At the rev-vdW-DF2 level, the cyclo[CH(O)CHCHCHCHCH] surface species on molybdenum (321) shows a shortest O–Mo bond length between adsorbate and surface of 2.11 Å, a shortest C–Mo bond length between adsorbate and surface of 2.20 Å, an O–C bond length in the adsorbate of 1.47 Å and a r_max(C–C), adsorbate-internal bonds of 1.55 Å.
At the DFT (PBEsol) level, the band of the bend of OH bonded to Hf (one mode per cell) at the reacting site before the step OH* + CF3COOH → O2CCF3* + H2O on hydroxylated monoclinic HfO2(-111) with terminal and bridging OH densities of 2.3 and 2.3 nm⁻² respectively (lateral cell size 1.3 nm²) (remark: such values missed their lab check in r2SCAN+rVV10) shows an ω_harm of 685 1/cm.
At the r²SCAN ΔSCF level, an O atom (of a hydroxyl; neighbours Ga at 1.87 Å (which has 4 O), In at 2.21 Å (6 O); H at 0.964 Å; 0.96 Å from the defect) at interstitial H (charge +1; as a hydroxyl; nearest metals Ga at 2.4 Å, In at 2.7 Å, Ga at 3.3 Å, Zn at 3.5 Å and Ga at 3.7 Å) in InGaZnO4 in a low-density amorphous state at 4.75 g/cm³ (remark: a learned potential made the glass; without the cell's charged background, about 0.2 eV higher per unit of positive charge) shows an O 1s core-level binding energy shift relative to the O average in the defect-free film of 2.30 eV.
According to rev-vdW-DF2, substitutional Sn on the Ni site 0.7 Å below the Ni-terminated δ-Ni2Si(100) surface (shortest axis b, longest axis c, tin relaxes out of the lattice site) (remark: this method missed its lab check on pure metals; the clean slab may be magnetic) has a substitution energy (Sn taken from solid α-Sn, Ni returned to ferromagnetic solid Ni) of -0.08 eV.
At the r²SCAN-D4//ωB97X-D3(BJ) level, the gas-phase oxidative addition WCp2 + SiH4 → WH(SiH3)Cp2 (remark: the same calculation in ωB97M-V missed its lab check on transition metals' reaction enthalpies; strong spin-orbit coupling is left out) shows a heat of reaction ΔH at 298 K of -183.4 kJ mol⁻¹.
At the LDA + Landauer transport level, Mo segregated at the fcc Cu Σ5 (310)[001] symmetric tilt GB (occupying Cu lattice sites, 1.24 solutes per nm²) (remark: the same calculation in r2SCAN missed its lab check on pure metals' clean boundaries; what a magnetic solute adds depends strongly on the functional; the functionals differ on the solute's moment; may not be converged; its magnetic state is unsure) shows a RA_doped − RA_clean of 0.267 fΩ m², an ASR (area-specific resistance) of 0.415 fΩ m², an average electron reflection coefficient of 32.2 % and a conductance per area from the Landauer formula of 0.7771 ×10¹⁵ S/m².
According to HSE06 hybrid DFT, an interstitial O2 molecule in 10:1:1 amorphous In-Ga-Zn oxide (ratio In:Ga:Zn) (vs. gas-phase O2, Fermi level set to the CB edge, site by a void, relaxed structure for q = 0: triplet O2, zero metal coordination on each O) (remark: a learned potential made the glass; not checked against measurements, and a related check on crystals missed; without dispersion; one site in one model; includes a lasting rearrangement of the glass) has a formation energy at charge -2 of 0.72 eV.
According to HSE06 hybrid DFT, N on O's site next to interstitial H in anatase TiO2 [I41/amd] (charge +1, spin 1/2, about Cs symmetry, nucleus: O with 3 Ti at 1.92 to 2.05 Å, 2.55 Å from the atom with the most spin, mean of 2 alike) (remark: this charge is never the stable one) has a smallest-magnitude principal value of the ¹⁷O hyperfine tensor of -5.47 MHz, an intermediate-magnitude principal value of the ¹⁷O hyperfine tensor of -5.95 MHz, a largest-magnitude principal value of the ¹⁷O hyperfine tensor of -32.4 MHz and a core contribution to the ¹⁷O Fermi contact term of 7.45 MHz.
At the r2SCAN meta-GGA level, N on Se's site next to interstitial H in zinc-blende ZnSe [F-43m] (charge 0, C3v symmetry, local vibrational mode: the 2nd highest of 4, a bend or wag of H across its bond to N, 2-fold degenerate) shows a harmonic vibrational wavenumber of 818 1/cm, a harmonic mode frequency ω (64-site supercell, Brillouin zone sampled at one point) of 827 1/cm and a harmonic frequency ω with nitrogen-15 substituted for the defect's nitrogen-14 atom of 816 1/cm.
At the r²SCAN on HSE06 geometries level, a nitrogen monovacancy next to silicon-site aluminum (V_N–Al_Si) in beta-Si3N4 [P6_3/m, hexagonal] (charge +1, spin 1/2, on the N site with 3 Si at a mean 1.73 Å, about Cs symmetry, nucleus: N with 3 Si at 1.69 to 1.76 Å, 1.69 Å from the atom with the most spin, mean of 2 alike, the higher in isotropic coupling's size of 2 such) (remark: this charge is never the stable one) shows a CQ(¹⁴N) of -2.17 MHz and a spin-up minus spin-down electron count in the atom's Voronoi cell of 0.031 electrons.
According to rev-vdW-DF2, loss of a C atom from CH3C* to the Ru(10-11) surface, leaving CH3* + C* (remark: not checked against measurements) has a surface reaction energy ΔE, each adsorbate in its own cell of -0.12 eV.
At the HSE06 on r²SCAN geometries level, an O atom (bonded to 2 In and 1 Zn; 3.25 Å from the defect) at an O vacancy (charge 0; the missing O was bonded to 2 In and 1 Zn; nearest metals In at 1.7 Å, Zn at 2.0 Å, In at 2.2 Å, In at 3.1 Å and Zn at 3.8 Å) in amorphous In-Zn-O with In:Zn = 1:1 (remark: such values missed their lab check; a learned potential made the glass) shows an oxygen-17 quadrupolar coupling C_Q of 2.96 MHz.
At the r²SCAN+rVV10 level, the reaction Ga(CH3COO)* + CH3COOH(g) → Ga(CH3COO)2* + H* (on O) at a top Ga atom (originally bonded to 3 O) on bare beta-Ga2O3(010) (lateral cell area of 1.37 nm²) (remark: not checked against measurements; a state may be metastable; the surface is metastable, as it has a lower form) shows a reaction energy of the ligand uptake step of -3.19 eV.
According to rev-vdW-DF2//r²SCAN+rVV10, H2 adsorbed on a full inhibitor layer of hexafluoroacetylacetone (enol) (bound by Hhfac → C5HO2F6* + ½ H2; 2.0 per nm²) on bare (110) face of tungsten (lateral cell area: 1.48 nm²) (remark: r2SCAN+rVV10 missed its lab check on layers' densities and losses; the adsorbed molecule has a nearly broken bond) has an adsorption energy for molecular (undissociated) adsorption, negative if favourable of -0.50 eV.
At the r²SCAN+rVV10 level, Ruddlesden-Popper Sr2TiO4 with 1 La and 1 Na substituting for Sr per 4 formula units (energetically most favorable arrangement found, stress-free monoclinic cell (Cm)) (remark: not checked against measurements) shows an average distance from Ti to its bonded neighbors of 1.936 Å, a shortest Ti–ligand distance of 1.854 Å, an effective coordination number of Ti of 5.7, a maximum titanium offset with respect to its site in the ideal structure of 0.13 Å and a maximum oxygen offset with respect to its site in the ideal structure of 0.19 Å.
At the harmonic transition-state theory on RPBE//rev-vdW-DF2 level, HCl* dissociation to Cl* and H* on the Rh(211) surface (remark: no saddle, as the path falls straight to the products; a reactant or product has no intact minimum) shows a log10 kb (s⁻¹ per site, unit coverages) at 300 °C of -1.9.
According to HISS, Si on C's site near the interface of SiO2 on the polar faces of 4H-SiC (6.4 Å into the 4H-SiC from interface 1, the Si face, (0001), of 4H-SiC against SiO2, at a site bonded to 4 Si, Fermi level at the VBM of 4H-SiC, against Si and graphite) (remark: one site in one model; not checked against measurements) has a formation energy of the defect with charge q = +2 of 3.99 eV, a formation energy of the defect with charge q = +1 of 3.76 eV and a formation energy of the defect with charge q = 0 of 4.20 eV.
At the r²SCAN ΔSCF on r²SCAN+rVV10 geometries level, an F atom (bonded to Hf; one of 4 alike) of intact adsorbed HfF4 on a-SiO2 (4.1 OH/nm²) (surface coverage 0.69 nm⁻²) (remark: not checked against measurements; one small patch, and a learned potential made the glass; the surface is metastable, as it has a lower form) shows a F 1s XPS chemical shift referenced to the F atom bonded to Hf in the free HfF4 molecule of -2.02 eV, a ΔBE_initial(F 1s) vs. F bonded to Hf in HfF4(g) of -1.28 eV and a F 1s final-state shift (screening part only) vs. Hf-bonded F in HfF4(g) of -0.74 eV.
At the transition-state theory with Eckart tunneling on ωB97M-V//ωB97X-D3(BJ) level, the gas-phase oxidative addition Rh(C2H4)Cp + H2O → RhH(C2H4)Cp(OH) (remark: this method missed its lab check on rates; may be far slower at low pressure) shows a log10(k∞/k_coll) at 100 °C of -9.8, a log10(k∞/k_coll) at 200 °C of -8.7, a log10(k∞/k_coll) at 300 °C of -8.0 and a log10(k∞/k_coll) at 400 °C of -7.4.
According to binary-encounter-Bethe (BEB) theory on Hartree-Fock orbitals with an ωB97M-V threshold, gaseous Ta(OEt)3 (name: triethoxotantalum) (remark: not checked against measurements; Hartree-Fock's electronic state may differ from DFT's) has a 50 eV total electron ionisation (EI) cross-section of 24.1 Å², a 70 eV total electron ionisation (EI) cross-section of 25.7 Å², a 100 eV total electron ionisation (EI) cross-section of 25.3 Å², a 200 eV total electron ionisation (EI) cross-section of 20.4 Å², a 500 eV total electron ionisation (EI) cross-section of 12.2 Å² and a 1000 eV total electron ionisation (EI) cross-section of 7.42 Å².
According to HSE06 hybrid DFT, Zr2Si [I4/mcm] (r2SCAN structure) has an average Fermi velocity of 5.69 ×10⁵ m/s.
At the RPBE level, He bound to a monovacancy in Ni [Fm-3m, cubic] (ferromagnetic, vacancies in equilibrium, under 1 bar of He, if no compound forms) (remark: not checked against measurements) shows a log10 of the helium solubility (atoms per host atom) at 100 °C of -50.9, a log10 of the helium solubility (atoms per host atom) at 400 °C of -30.9 and a log10 of the helium solubility (atoms per host atom) at 800 °C of -21.6.
At the HSE06-D3(BJ)//r²SCAN+rVV10 level, the reaction O-H* + MoO2Cl2 → O-MoO2Cl* + HCl at a full inhibitor layer of 1,2,4-triazole (bound by triazole + OH* → C2H2N3* + H2O; 2.7 per nm²), less one molecule per cell, on a-Al2O3 (7.2 OH/nm²) (lateral cell area: 1.11 nm²) (remark: not checked against measurements; one patch of a glass that a learned potential made; the slab has a lower form) shows a transition-state energy referenced to the reactants at infinite separation of -0.85 eV, an Ea from the adsorbed state of 0.70 eV and a reaction energy between isolated reactants and isolated products of -0.88 eV.
According to r²SCAN+rVV10, the reaction Hf(NO3)4 → Hf(NO3)3* + NO3* on amorphous MoO3 with 4.1 OH per nm² (a model of molybdenum's native oxide) (1.46 nm² cell) (remark: an unconfirmed saddle; one patch of a glass that a learned potential made) has a lower bound for the imaginary normal-mode frequency of the first-order saddle point of 59 1/cm.